Relaxed structures from a DFT study of Ca on Ga's site next to Sn on Ga's site in Ga2O3 (C2/m)

They can include metastable forms and reference structures, such as a clean host or a free molecule. Learned potentials proposed many of the starting structures, and made any amorphous part.

A periodic cell (CaGa66O102Sn, charge +1, net moment 1 μB), relaxed in HSE06:
170
Lattice="-3.3664 -4.563 -11.2802 -1.3865 -12.168 5.6401 -10.8923 6.084 -5.6401" pbc="T T T"
Ga -13.562 1.508 -15.266
O -13.077 -4.575 -13.494
O -13.108 -1.521 -13.489
O -13.091 1.524 -13.494
Ga -10.198 -3.045 -12.939
Ga -10.184 0 -12.945
O -9.201 -4.562 -12.662
O -9.213 -1.526 -12.64
Ga -13.423 -6.093 -12.338
Ga -13.413 -3.054 -12.34
Ga -13.414 0.005 -12.337
O -11.547 -3.038 -11.653
O -11.532 0.005 -11.653
O -11.536 -6.101 -11.648
O -5.402 -4.568 -11.648
O -13.598 -7.615 -10.935
O -7.451 -6.089 -10.94
O -13.599 -4.563 -10.938
O -7.458 -3.057 -10.912
O -13.587 -1.517 -10.933
Ga -11.723 -4.54 -10.252
Ga -11.756 -10.669 -10.248
Ga -11.728 -7.593 -10.225
Ga -5.57 -6.091 -10.236
Ga -5.548 -3.053 -10.244
Ga -11.707 -1.51 -10.241
Ga -11.709 1.524 -10.232
O -9.821 -4.528 -9.957
Ga -8.871 -9.163 -9.862
O -3.66 -6.099 -9.904
O -9.808 -1.515 -9.909
O -9.8 1.51 -9.925
O -9.781 -7.593 -9.809
Ga -8.793 -6.016 -9.653
Ga -8.813 -3.029 -9.624
Ga -8.824 -0.005 -9.592
O -12.063 -12.174 -9.069
O -12.098 -9.152 -9.123
O -5.938 -7.624 -9.054
O -12.108 -6.051 -9.123
O -5.868 -4.563 -9.099
O -12.081 -3.021 -9.085
O -5.892 -1.549 -9.064
O -12.061 0.007 -9.077
O -12.046 3.046 -9.073
O -8.291 -9.468 -8.072
O -8.233 -5.819 -7.951
O -8.361 -2.963 -7.85
O -8.373 -12.228 -7.806
O -8.346 0.025 -7.832
Ga -5.419 -10.668 -7.296
Ga -11.711 -9.148 -7.337
Ga -5.355 -7.614 -7.31
Ga -11.711 -6.045 -7.336
Ga -5.436 -4.555 -7.335
Ga -11.623 -3.017 -7.309
Ga -5.448 -1.524 -7.292
Ga -11.596 0.013 -7.302
Ga -11.583 3.047 -7.302
O -10.583 -10.612 -7.059
O -10.851 -7.6 -7.094
O -4.444 -12.186 -7.023
O -4.425 -9.154 -7.02
O -4.445 -6.064 -6.999
O -10.655 -4.553 -7.038
O -4.459 -3.041 -7.004
O -10.619 -1.508 -7.007
O -10.602 1.526 -7.008
O -10.597 4.565 -7.018
Ca -8.744 -7.603 -6.799
Ga -8.685 -13.75 -6.67
Ga -8.741 -4.479 -6.733
Ga -2.558 -3.045 -6.683
Ga -8.705 -1.48 -6.677
Ga -8.687 1.539 -6.68
Ga -8.707 -10.799 -6.552
O -6.783 -13.705 -5.991
O -6.774 -10.681 -6.012
O -12.972 -9.158 -5.982
O -12.979 -6.054 -5.975
O -6.76 -4.512 -6.005
O -6.791 -1.502 -5.997
O -6.792 1.528 -5.996
O -6.629 -7.649 -5.938
O -2.702 -4.567 -5.288
O -8.851 -3.01 -5.284
O -2.712 -1.522 -5.275
O -8.85 0.01 -5.273
O -8.847 3.039 -5.281
O -8.843 -12.234 -5.229
O -8.808 -9.306 -5.228
O -8.878 -5.925 -5.219
Ga -6.918 -12.217 -4.563
Ga -6.921 -9.206 -4.588
Ga -13.092 -7.605 -4.597
Sn -6.932 -6.077 -4.609
Ga -6.946 -2.966 -4.61
Ga -6.957 0.024 -4.588
Ga -6.962 3.042 -4.586
O -5.024 -15.216 -4.274
O -5.011 -12.188 -4.268
O -11.156 -7.616 -4.301
O -11.218 -4.534 -4.269
O -5.033 -3.033 -4.255
O -11.202 -1.507 -4.26
O -5.047 0.01 -4.267
O -11.182 1.52 -4.259
O -5.011 -9.148 -4.24
O -4.953 -6.082 -4.215
Ga -4.026 -13.708 -3.975
Ga -4.019 -10.672 -3.969
Ga -10.182 -9.149 -3.984
Ga -3.99 -7.645 -3.97
Ga -10.255 -6.056 -3.966
Ga -3.996 -4.523 -3.975
Ga -10.206 -3.029 -3.99
Ga -4.051 -1.502 -3.986
Ga -10.191 -0.001 -3.979
Ga -10.183 3.037 -3.986
O -7.241 -10.696 -3.417
O -7.306 -7.664 -3.397
O -7.264 -4.484 -3.404
O -7.288 -1.498 -3.429
O -7.303 1.53 -3.429
O -3.572 -13.696 -2.197
O -3.582 -10.657 -2.189
O -9.737 -9.123 -2.208
O -3.58 -7.617 -2.19
O -9.725 -6.076 -2.213
O -3.56 -4.553 -2.209
O -9.723 -3.048 -2.221
O -3.577 -1.52 -2.219
O -3.583 1.499 -2.205
Ga -6.828 -1.514 -1.657
Ga -6.825 -10.658 -1.637
Ga -6.826 -7.615 -1.608
Ga -6.828 -4.537 -1.628
O -5.842 -12.179 -1.355
O -5.842 -9.131 -1.355
O -5.843 -6.074 -1.406
O -11.984 -4.566 -1.382
O -5.834 -3.031 -1.322
Ga -10.079 -7.603 -1.063
Ga -3.911 -6.089 -1.072
Ga -10.075 -4.556 -1.054
Ga -3.903 -3.027 -1.073
Ga -3.922 -0.013 -1.051
Ga -3.944 -12.175 -1.031
Ga -3.935 -9.136 -1.029
O -2.06 -9.107 -0.354
O -8.196 -7.611 -0.363
O -2.041 -6.076 -0.353
O -8.171 -4.555 -0.358
O -2.03 -3.04 -0.352
O -10.25 -6.099 0.342
O -4.078 -4.561 0.3
O -4.115 -10.629 0.376
O -4.11 -7.58 0.379
Ga -2.222 -7.602 1.048
Ga -2.187 -4.56 1.039
Ga -2.234 -10.637 1.058
O -6.471 -6.125 1.31
O -6.439 -9.119 1.383
Ga -5.453 -10.638 1.669
Ga -5.438 -7.611 1.695
O -2.531 -12.174 2.206
O -2.57 -9.112 2.214
O -2.579 -6.058 2.222
Ga -2.084 -12.169 3.98
Ga -2.083 -9.134 3.981

A periodic cell (CaGa66O102Sn), relaxed in HSE06:
170
Lattice="-3.3664 -4.563 -11.2802 -1.3865 -12.168 5.6401 -10.8923 6.084 -5.6401" pbc="T T T"
Ga -13.553 1.515 -15.262
O -13.088 -4.576 -13.496
O -13.119 -1.524 -13.488
O -13.101 1.522 -13.485
Ga -10.208 -3.046 -12.94
Ga -10.204 -0.007 -12.94
O -9.21 -4.56 -12.663
O -9.225 -1.531 -12.646
Ga -13.435 -6.095 -12.335
Ga -13.435 -3.057 -12.34
Ga -13.433 0 -12.33
O -11.543 -6.095 -11.652
O -11.559 -3.039 -11.656
O -5.402 -4.562 -11.647
O -11.556 -0.007 -11.647
O -13.594 -7.612 -10.931
O -7.454 -6.077 -10.932
O -13.608 -4.561 -10.934
O -7.463 -3.052 -10.911
O -13.603 -1.524 -10.929
Ga -11.728 -4.544 -10.256
Ga -11.733 -10.664 -10.238
Ga -11.703 -7.602 -10.219
Ga -5.565 -6.085 -10.233
Ga -5.548 -3.041 -10.248
Ga -11.713 -1.51 -10.245
Ga -11.715 1.523 -10.232
O -9.827 -4.53 -9.958
O -3.651 -6.088 -9.908
O -9.809 -1.51 -9.915
O -9.814 1.511 -9.904
O -9.774 -7.606 -9.823
Ga -8.806 -9.182 -9.649
Ga -8.807 -6.031 -9.649
Ga -8.818 -3.029 -9.627
Ga -8.807 0.002 -9.626
O -12.076 -12.177 -9.069
O -12.105 -9.152 -9.116
O -5.906 -7.606 -9.064
O -12.107 -6.053 -9.124
O -5.861 -4.552 -9.098
O -12.081 -3.022 -9.088
O -5.897 -1.535 -9.075
O -12.076 0.006 -9.081
O -12.061 3.045 -9.069
O -8.212 -9.404 -7.968
O -8.231 -5.816 -7.953
O -8.366 -2.966 -7.852
O -8.365 -12.233 -7.834
O -8.351 0.025 -7.849
Ga -5.455 -10.666 -7.307
Ga -11.7 -9.157 -7.33
Ga -5.386 -7.62 -7.306
Ga -11.715 -6.048 -7.335
Ga -5.437 -4.555 -7.332
Ga -11.621 -3.018 -7.312
Ga -5.451 -1.52 -7.303
Ga -11.603 0.014 -7.31
Ga -11.594 3.046 -7.298
O -10.865 -7.598 -7.074
O -4.452 -12.182 -7.019
O -10.63 -10.638 -7.028
O -4.445 -9.156 -7.02
O -4.457 -6.07 -6.997
O -10.656 -4.554 -7.038
O -4.463 -3.036 -7.005
O -10.619 -1.506 -7.02
O -10.608 1.526 -7.014
O -10.602 4.563 -7.016
Ca -8.739 -7.629 -6.812
Ga -8.694 -13.718 -6.669
Ga -8.69 -10.701 -6.685
Ga -8.741 -4.487 -6.732
Ga -2.562 -3.043 -6.676
Ga -8.706 -1.478 -6.688
Ga -8.694 1.535 -6.688
O -6.783 -13.712 -5.997
O -6.758 -10.703 -5.981
O -12.98 -9.157 -5.978
O -12.984 -6.05 -5.973
O -6.758 -4.509 -5.998
O -6.793 -1.5 -6.003
O -6.798 1.525 -5.996
O -6.626 -7.634 -5.913
O -8.846 -12.209 -5.273
O -2.714 -4.565 -5.28
O -8.844 -3.016 -5.287
O -2.717 -1.518 -5.268
O -8.855 0.009 -5.281
O -8.853 3.039 -5.279
O -8.808 -9.295 -5.2
O -8.879 -5.916 -5.21
Ga -6.935 -12.195 -4.592
Ga -6.94 -9.208 -4.588
Ga -13.096 -7.61 -4.595
Sn -6.938 -6.074 -4.595
Ga -6.944 -2.969 -4.609
Ga -6.962 0.025 -4.594
Ga -6.972 3.043 -4.584
O -5.02 -15.211 -4.27
O -5.017 -12.19 -4.257
O -11.167 -7.621 -4.287
O -11.215 -4.542 -4.268
O -5.033 -3.028 -4.255
O -11.176 -1.528 -4.284
O -5.052 0.012 -4.262
O -11.181 1.521 -4.274
O -5.023 -9.144 -4.227
O -4.955 -6.073 -4.208
Ga -4.022 -13.701 -3.972
Ga -4.035 -10.669 -3.969
Ga -10.182 -9.153 -3.981
Ga -4.002 -7.642 -3.962
Ga -10.255 -6.066 -3.964
Ga -3.998 -4.518 -3.955
Ga -10.192 -3.044 -3.99
Ga -4.053 -1.499 -3.972
Ga -10.203 -0.004 -3.983
Ga -10.192 3.038 -3.985
O -7.25 -10.695 -3.406
O -7.312 -7.659 -3.384
O -7.256 -4.48 -3.386
O -7.294 -1.496 -3.434
O -7.313 1.526 -3.431
O -3.578 -13.693 -2.191
O -3.588 -10.655 -2.188
O -9.743 -9.122 -2.2
O -3.586 -7.611 -2.184
O -9.73 -6.08 -2.209
O -3.575 -4.546 -2.187
O -9.725 -3.05 -2.218
O -3.585 -1.518 -2.205
O -3.594 1.508 -2.199
Ga -6.836 -1.51 -1.66
Ga -6.828 -10.657 -1.635
Ga -6.828 -7.617 -1.602
Ga -6.812 -4.537 -1.6
O -5.842 -6.081 -1.409
O -11.981 -4.568 -1.378
O -5.846 -12.179 -1.346
O -5.844 -9.133 -1.348
O -5.836 -3.018 -1.332
Ga -10.081 -7.603 -1.054
Ga -3.949 -12.171 -1.026
Ga -3.936 -9.129 -1.028
Ga -3.922 -6.082 -1.04
Ga -10.07 -4.558 -1.047
Ga -3.918 -3.029 -1.034
Ga -3.928 -0.005 -1.045
O -2.056 -9.113 -0.358
O -8.198 -7.612 -0.358
O -2.043 -6.08 -0.368
O -8.177 -4.556 -0.357
O -2.035 -3.035 -0.35
O -10.243 -6.097 0.347
O -4.093 -4.564 0.342
O -4.118 -10.629 0.38
O -4.106 -7.593 0.374
Ga -2.201 -7.612 1.043
Ga -2.232 -10.642 1.059
Ga -2.206 -4.569 1.053
O -6.46 -6.116 1.306
O -6.449 -9.122 1.376
Ga -5.457 -10.634 1.674
Ga -5.448 -7.607 1.677
O -2.535 -12.177 2.21
O -2.556 -9.123 2.211
O -2.492 -6.101 2.19
Ga -2.084 -12.169 3.983
Ga -2.079 -9.133 3.98

A periodic cell (CaGa66O102Sn, charge +1, net moment 1 μB), relaxed in DD-r2SCAN (26.5% exact exchange):
170
Lattice="-3.3153 -4.5262 -11.2031 -1.3831 -12.0698 5.6015 -10.7797 6.0349 -5.6015" pbc="T T T"
Ga -13.406 1.497 -15.163
O -12.923 -4.538 -13.402
O -12.956 -1.508 -13.399
O -12.939 1.513 -13.403
Ga -10.085 -3.019 -12.851
Ga -10.072 0.001 -12.857
O -9.093 -4.524 -12.577
O -9.103 -1.513 -12.556
Ga -13.275 -6.044 -12.252
Ga -13.266 -3.028 -12.256
Ga -13.268 0.007 -12.253
O -11.406 -6.051 -11.563
O -5.331 -4.532 -11.566
O -11.417 -3.012 -11.571
O -11.403 0.005 -11.571
O -13.456 -7.552 -10.864
O -7.367 -6.04 -10.869
O -13.457 -4.525 -10.868
O -13.446 -1.504 -10.864
O -7.373 -3.034 -10.841
Ga -11.633 -10.583 -10.179
Ga -11.605 -7.53 -10.152
Ga -5.504 -6.043 -10.166
Ga -11.598 -4.502 -10.183
Ga -5.481 -3.028 -10.176
Ga -11.582 -1.497 -10.174
Ga -11.585 1.511 -10.164
O -9.716 -4.49 -9.885
O -9.694 1.497 -9.855
Ga -8.778 -9.088 -9.808
O -3.613 -6.05 -9.834
O -9.702 -1.502 -9.838
O -9.677 -7.529 -9.733
Ga -8.691 -5.966 -9.587
Ga -8.708 -3.004 -9.556
Ga -8.721 -0.006 -9.526
O -11.98 -9.078 -9.062
O -11.991 -5.999 -9.061
O -11.946 -12.075 -9.007
O -5.879 -7.563 -8.992
O -5.804 -4.525 -9.038
O -11.963 -2.995 -9.024
O -5.83 -1.536 -9.003
O -11.942 0.007 -9.016
O -11.929 3.021 -9.011
O -8.195 -9.394 -8.024
O -8.13 -5.761 -7.899
O -8.275 -12.128 -7.754
O -8.261 -2.936 -7.796
O -8.246 0.026 -7.779
Ga -11.599 -9.077 -7.288
Ga -5.298 -7.552 -7.262
Ga -11.6 -5.991 -7.286
Ga -5.383 -4.517 -7.286
Ga -11.509 -2.99 -7.26
Ga -11.482 0.014 -7.254
Ga -11.469 3.023 -7.253
Ga -5.36 -10.585 -7.249
Ga -5.393 -1.511 -7.243
O -4.389 -12.09 -6.978
O -10.47 -10.526 -7.018
O -4.372 -9.081 -6.976
O -10.749 -7.537 -7.046
O -4.394 -6.013 -6.955
O -10.542 -4.514 -6.993
O -4.407 -3.016 -6.959
O -10.506 -1.494 -6.963
O -10.49 1.514 -6.965
O -10.485 4.528 -6.975
Ca -8.654 -7.538 -6.763
Ga -8.648 -4.438 -6.683
Ga -8.592 -13.639 -6.624
Ga -2.525 -3.02 -6.636
Ga -8.611 -1.465 -6.631
Ga -8.594 1.528 -6.635
Ga -8.617 -10.714 -6.506
O -6.7 -10.597 -5.971
O -6.687 -4.472 -5.959
O -6.716 -1.487 -5.952
O -6.717 1.518 -5.952
O -6.708 -13.595 -5.948
O -12.84 -9.084 -5.937
O -6.555 -7.589 -5.896
O -12.847 -6.003 -5.929
O -2.673 -4.531 -5.257
O -8.76 3.016 -5.25
O -8.755 -12.137 -5.197
O -8.721 -9.231 -5.199
O -8.792 -5.873 -5.189
O -8.763 -2.984 -5.25
O -2.683 -1.509 -5.243
O -8.762 0.011 -5.241
Ga -6.85 -9.132 -4.56
Ga -12.966 -7.544 -4.568
Sn -6.863 -6.028 -4.578
Ga -6.876 -2.941 -4.578
Ga -6.888 0.026 -4.557
Ga -6.893 3.019 -4.556
Ga -6.848 -12.118 -4.534
O -11.051 -7.555 -4.268
O -4.973 -15.092 -4.243
O -4.96 -12.089 -4.237
O -4.96 -9.074 -4.209
O -4.901 -6.033 -4.183
O -11.11 -4.495 -4.237
O -4.982 -3.008 -4.222
O -11.091 -1.495 -4.228
O -4.997 0.011 -4.235
O -11.073 1.508 -4.228
Ga -10.078 -9.074 -3.959
Ga -10.099 -3.004 -3.961
Ga -4.004 -1.489 -3.958
Ga -10.086 0 -3.951
Ga -10.076 3.013 -3.96
Ga -3.978 -13.596 -3.947
Ga -3.971 -10.586 -3.942
Ga -3.941 -7.584 -3.943
Ga -10.153 -6.006 -3.94
Ga -3.947 -4.486 -3.947
O -7.177 -10.61 -3.396
O -7.24 -7.604 -3.374
O -7.199 -4.446 -3.381
O -7.222 -1.485 -3.404
O -7.238 1.519 -3.405
O -3.529 -13.584 -2.182
O -3.538 -10.571 -2.175
O -9.634 -9.049 -2.196
O -3.536 -7.556 -2.176
O -9.621 -6.026 -2.201
O -3.516 -4.516 -2.193
O -9.619 -3.023 -2.206
O -3.534 -1.507 -2.204
O -3.54 1.487 -2.191
Ga -6.765 -10.571 -1.629
Ga -6.765 -7.554 -1.598
Ga -6.769 -4.499 -1.62
Ga -6.767 -1.501 -1.645
O -5.786 -6.024 -1.399
O -11.868 -4.53 -1.377
O -5.786 -12.08 -1.35
O -5.784 -9.058 -1.349
O -5.776 -3.006 -1.313
Ga -9.981 -7.541 -1.058
Ga -3.873 -6.041 -1.065
Ga -3.864 -3.002 -1.065
Ga -3.908 -12.076 -1.023
Ga -3.896 -9.061 -1.022
Ga -9.978 -4.52 -1.046
Ga -3.884 -0.012 -1.043
O -8.119 -7.549 -0.359
O -8.091 -4.517 -0.35
O -2.039 -9.032 -0.348
O -2.021 -6.026 -0.349
O -2.009 -3.015 -0.346
O -10.159 -6.048 0.334
O -4.044 -4.524 0.295
O -4.083 -10.543 0.369
O -4.078 -7.517 0.37
Ga -2.205 -7.538 1.042
Ga -2.173 -4.526 1.033
Ga -2.22 -10.55 1.05
O -6.418 -6.077 1.303
O -6.385 -9.044 1.376
Ga -5.402 -10.551 1.658
Ga -5.386 -7.549 1.683
O -2.522 -12.075 2.192
O -2.562 -9.037 2.199
O -2.565 -6.011 2.205
Ga -2.078 -12.071 3.952
Ga -2.077 -9.061 3.952

A periodic cell (CaGa66O102Sn), relaxed in DD-r2SCAN (26.5% exact exchange):
170
Lattice="-3.3153 -4.5262 -11.2031 -1.3831 -12.0698 5.6015 -10.7797 6.0349 -5.6015" pbc="T T T"
Ga -13.393 1.503 -15.159
O -12.932 -4.539 -13.404
O -12.965 -1.511 -13.397
O -12.946 1.51 -13.394
Ga -10.092 -3.021 -12.852
Ga -10.088 -0.007 -12.852
O -9.097 -4.522 -12.577
O -9.112 -1.518 -12.561
Ga -13.285 -3.032 -12.256
Ga -13.285 -6.045 -12.249
Ga -13.284 0 -12.246
O -11.409 -6.046 -11.566
O -5.327 -4.526 -11.564
O -11.426 -3.014 -11.573
O -11.422 -0.007 -11.566
O -13.448 -7.55 -10.86
O -7.365 -6.028 -10.861
O -13.462 -4.524 -10.864
O -13.457 -1.512 -10.861
O -7.374 -3.028 -10.84
Ga -11.605 -10.577 -10.169
Ga -5.495 -6.036 -10.164
Ga -11.599 -4.507 -10.187
Ga -5.478 -3.017 -10.179
Ga -11.584 -1.499 -10.177
Ga -11.588 1.509 -10.164
Ga -11.575 -7.54 -10.148
O -9.716 -4.493 -9.885
O -3.6 -6.039 -9.839
O -9.699 -1.498 -9.843
O -9.706 1.497 -9.833
O -9.664 -7.544 -9.746
Ga -8.7 -9.107 -9.584
Ga -8.7 -5.981 -9.583
Ga -8.71 -3.005 -9.558
Ga -8.7 0.002 -9.559
O -11.982 -9.078 -9.054
O -11.984 -6.003 -9.061
O -11.952 -12.077 -9.007
O -5.843 -7.545 -9.003
O -5.794 -4.514 -9.038
O -11.958 -2.997 -9.026
O -5.833 -1.523 -9.012
O -11.954 0.004 -9.02
O -11.941 3.019 -9.007
O -8.103 -9.339 -7.917
O -8.121 -5.759 -7.901
O -8.26 -12.136 -7.78
O -8.262 -2.94 -7.797
O -8.248 0.025 -7.795
Ga -5.398 -10.58 -7.26
Ga -11.583 -9.086 -7.28
Ga -5.328 -7.559 -7.259
Ga -11.598 -5.994 -7.285
Ga -5.382 -4.518 -7.283
Ga -11.502 -2.992 -7.263
Ga -5.393 -1.508 -7.254
Ga -11.484 0.014 -7.262
Ga -11.476 3.022 -7.25
O -4.395 -12.083 -6.975
O -10.512 -10.552 -6.983
O -4.39 -9.084 -6.977
O -10.758 -7.535 -7.024
O -4.404 -6.02 -6.954
O -10.539 -4.516 -6.993
O -4.408 -3.012 -6.961
O -10.503 -1.494 -6.975
O -10.492 1.514 -6.97
O -10.486 4.526 -6.973
Ca -8.643 -7.568 -6.777
Ga -8.642 -4.448 -6.682
Ga -8.596 -13.609 -6.623
Ga -8.592 -10.616 -6.636
Ga -2.526 -3.019 -6.631
Ga -8.608 -1.464 -6.641
Ga -8.598 1.524 -6.642
O -6.704 -13.602 -5.953
O -6.681 -4.469 -5.952
O -6.714 -1.486 -5.957
O -6.72 1.514 -5.952
O -6.679 -10.619 -5.935
O -12.845 -9.084 -5.933
O -6.549 -7.575 -5.869
O -12.849 -6.001 -5.927
O -8.752 -2.99 -5.253
O -8.754 -12.111 -5.239
O -8.717 -9.222 -5.17
O -8.789 -5.866 -5.181
O -2.681 -4.53 -5.25
O -2.685 -1.506 -5.236
O -8.763 0.01 -5.248
O -8.761 3.015 -5.248
Ga -6.862 -12.097 -4.561
Ga -6.866 -9.135 -4.558
Ga -12.967 -7.55 -4.566
Sn -6.865 -6.025 -4.562
Ga -6.871 -2.944 -4.576
Ga -6.889 0.026 -4.563
Ga -6.898 3.02 -4.554
O -11.059 -7.56 -4.253
O -11.063 -1.516 -4.253
O -4.965 -15.088 -4.239
O -4.963 -12.093 -4.224
O -4.968 -9.071 -4.195
O -4.898 -6.025 -4.175
O -11.104 -4.504 -4.236
O -4.978 -3.003 -4.222
O -4.998 0.013 -4.229
O -11.069 1.509 -4.243
Ga -10.075 -9.079 -3.955
Ga -10.083 -3.019 -3.961
Ga -10.095 -0.003 -3.955
Ga -10.083 3.014 -3.959
Ga -3.97 -13.591 -3.944
Ga -3.984 -10.584 -3.942
Ga -3.949 -7.581 -3.934
Ga -10.149 -6.018 -3.939
Ga -3.946 -4.481 -3.927
Ga -4.002 -1.486 -3.944
O -7.182 -10.61 -3.383
O -7.242 -7.6 -3.36
O -7.187 -4.442 -3.361
O -7.225 -1.482 -3.409
O -7.244 1.515 -3.407
O -3.531 -13.582 -2.175
O -3.54 -10.57 -2.174
O -9.637 -9.048 -2.188
O -3.538 -7.551 -2.17
O -9.624 -6.03 -2.197
O -3.528 -4.51 -2.172
O -9.62 -3.025 -2.202
O -3.538 -1.506 -2.19
O -3.546 1.495 -2.185
Ga -6.764 -10.572 -1.624
Ga -6.763 -7.557 -1.591
Ga -6.747 -4.5 -1.589
Ga -6.772 -1.498 -1.649
O -5.781 -6.033 -1.402
O -11.862 -4.531 -1.373
O -5.786 -12.081 -1.34
O -5.783 -9.061 -1.341
O -5.775 -2.993 -1.322
Ga -3.909 -12.073 -1.018
Ga -3.893 -9.057 -1.021
Ga -9.981 -7.542 -1.049
Ga -3.88 -6.034 -1.033
Ga -9.97 -4.522 -1.039
Ga -3.876 -3.005 -1.027
Ga -3.886 -0.004 -1.037
O -2.031 -9.04 -0.353
O -8.116 -7.55 -0.353
O -2.019 -6.031 -0.363
O -8.094 -4.518 -0.35
O -2.011 -3.011 -0.344
O -10.148 -6.047 0.339
O -4.056 -4.528 0.336
O -4.082 -10.544 0.374
O -4.069 -7.531 0.367
Ga -2.182 -7.551 1.034
Ga -2.187 -4.533 1.044
Ga -2.215 -10.557 1.052
O -6.401 -6.066 1.301
O -6.39 -9.046 1.37
Ga -5.403 -10.547 1.664
Ga -5.391 -7.545 1.668
O -2.523 -12.079 2.195
O -2.543 -9.049 2.196
O -2.476 -6.053 2.173
Ga -2.074 -12.07 3.955
Ga -2.071 -9.059 3.952

A periodic cell (CaGa66O102Sn), relaxed in r2SCAN:
170
Lattice="-3.3555 -4.5596 -11.2827 -1.3864 -12.1589 5.6413 -10.8701 6.0794 -5.6413" pbc="T T T"
Ga -13.516 1.515 -15.264
O -13.04 -4.573 -13.499
O -13.073 -1.522 -13.492
O -13.055 1.522 -13.488
Ga -10.187 -3.043 -12.946
Ga -10.182 -0.006 -12.946
O -9.183 -4.555 -12.67
O -9.199 -1.529 -12.653
Ga -13.403 -6.09 -12.337
Ga -13.404 -3.054 -12.344
Ga -13.403 0 -12.335
O -11.528 -3.037 -11.654
O -11.511 -6.091 -11.647
O -5.383 -4.559 -11.644
O -11.525 -0.007 -11.645
O -13.565 -7.605 -10.939
O -7.436 -6.073 -10.939
O -13.581 -4.558 -10.943
O -7.445 -3.05 -10.92
O -13.576 -1.524 -10.94
Ga -11.702 -4.541 -10.258
Ga -5.533 -3.038 -10.251
Ga -11.708 -10.655 -10.239
Ga -11.676 -7.596 -10.22
Ga -5.55 -6.08 -10.235
Ga -11.687 -1.51 -10.248
Ga -11.69 1.521 -10.235
O -9.804 -4.526 -9.953
O -3.641 -6.083 -9.907
O -9.787 -1.509 -9.912
O -9.793 1.509 -9.902
O -9.751 -7.6 -9.809
Ga -8.779 -9.176 -9.648
Ga -8.779 -6.024 -9.648
Ga -8.791 -3.027 -9.625
Ga -8.781 0.003 -9.625
O -12.066 -12.167 -9.071
O -12.094 -9.144 -9.117
O -5.909 -7.6 -9.067
O -12.096 -6.048 -9.125
O -5.858 -4.546 -9.102
O -12.071 -3.02 -9.091
O -5.899 -1.534 -9.077
O -12.068 0.004 -9.084
O -12.054 3.041 -9.071
O -8.167 -9.404 -7.971
O -8.185 -5.806 -7.956
O -8.327 -2.963 -7.853
O -8.314 0.025 -7.851
O -8.325 -12.224 -7.836
Ga -5.448 -10.659 -7.313
Ga -11.68 -9.151 -7.333
Ga -5.379 -7.615 -7.312
Ga -11.696 -6.041 -7.338
Ga -5.432 -4.551 -7.337
Ga -11.599 -3.016 -7.317
Ga -5.443 -1.518 -7.308
Ga -11.582 0.013 -7.316
Ga -11.574 3.044 -7.304
O -10.844 -7.591 -7.071
O -4.438 -12.172 -7.026
O -10.602 -10.629 -7.036
O -4.433 -9.151 -7.028
O -4.447 -6.065 -7.004
O -10.629 -4.551 -7.045
O -4.451 -3.034 -7.011
O -10.593 -1.506 -7.028
O -10.583 1.525 -7.022
O -10.576 4.559 -7.024
Ca -8.717 -7.624 -6.83
Ga -8.672 -13.708 -6.672
Ga -8.668 -10.693 -6.686
Ga -8.717 -4.483 -6.732
Ga -2.554 -3.041 -6.678
Ga -8.684 -1.476 -6.69
Ga -8.673 1.534 -6.691
O -6.763 -13.701 -5.993
O -6.74 -10.697 -5.977
O -12.95 -9.15 -5.972
O -12.954 -6.046 -5.966
O -6.742 -4.5 -5.996
O -6.774 -1.496 -5.999
O -6.779 1.525 -5.992
O -6.61 -7.635 -5.912
O -8.829 -12.2 -5.279
O -2.71 -4.563 -5.289
O -8.827 -3.012 -5.293
O -2.713 -1.517 -5.275
O -8.839 0.01 -5.288
O -8.836 3.037 -5.288
O -8.793 -9.285 -5.212
O -8.867 -5.915 -5.223
Ga -6.921 -12.186 -4.592
Ga -6.926 -9.202 -4.59
Ga -13.072 -7.605 -4.596
Sn -6.925 -6.071 -4.592
Ga -6.93 -2.966 -4.608
Ga -6.948 0.026 -4.595
Ga -6.957 3.042 -4.585
O -5.009 -15.198 -4.267
O -5.007 -12.182 -4.252
O -11.15 -7.616 -4.28
O -11.194 -4.538 -4.265
O -11.154 -1.527 -4.282
O -5.042 0.013 -4.257
O -11.159 1.521 -4.271
O -5.013 -9.139 -4.223
O -4.939 -6.069 -4.204
O -5.023 -3.025 -4.249
Ga -4.005 -13.691 -3.969
Ga -4.019 -10.663 -3.967
Ga -10.156 -9.146 -3.982
Ga -3.985 -7.638 -3.96
Ga -10.231 -6.062 -3.965
Ga -3.981 -4.513 -3.953
Ga -10.166 -3.042 -3.987
Ga -4.038 -1.497 -3.97
Ga -10.177 -0.004 -3.981
Ga -10.166 3.036 -3.985
O -7.252 -10.688 -3.408
O -7.314 -7.661 -3.382
O -7.259 -4.471 -3.383
O -7.295 -1.493 -3.434
O -7.314 1.526 -3.432
O -3.552 -13.682 -2.19
O -3.561 -10.648 -2.188
O -9.706 -9.116 -2.203
O -3.559 -7.606 -2.185
O -9.691 -6.075 -2.212
O -3.549 -4.543 -2.186
O -9.689 -3.048 -2.217
O -3.559 -1.517 -2.205
O -3.567 1.507 -2.2
Ga -6.826 -1.508 -1.663
Ga -6.819 -10.65 -1.639
Ga -6.817 -7.613 -1.604
Ga -6.801 -4.532 -1.601
O -5.832 -12.17 -1.352
O -5.829 -9.128 -1.353
O -5.827 -6.077 -1.416
O -11.955 -4.565 -1.384
O -5.821 -3.014 -1.332
Ga -10.059 -7.598 -1.058
Ga -3.94 -12.162 -1.026
Ga -3.925 -9.123 -1.029
Ga -3.911 -6.078 -1.041
Ga -10.049 -4.555 -1.048
Ga -3.907 -3.027 -1.034
Ga -3.917 -0.004 -1.046
O -2.047 -9.107 -0.352
O -8.179 -7.606 -0.353
O -2.034 -6.076 -0.363
O -8.157 -4.552 -0.349
O -2.026 -3.033 -0.344
O -10.227 -6.092 0.339
O -4.088 -4.561 0.337
O -4.114 -10.622 0.374
O -4.1 -7.587 0.368
Ga -2.196 -7.607 1.042
Ga -2.23 -10.634 1.061
Ga -2.201 -4.566 1.053
O -6.449 -6.111 1.311
O -6.438 -9.114 1.382
Ga -5.442 -10.625 1.678
Ga -5.431 -7.601 1.681
O -2.549 -12.168 2.211
O -2.569 -9.116 2.211
O -2.499 -6.098 2.188
Ga -2.085 -12.16 3.981
Ga -2.081 -9.126 3.978
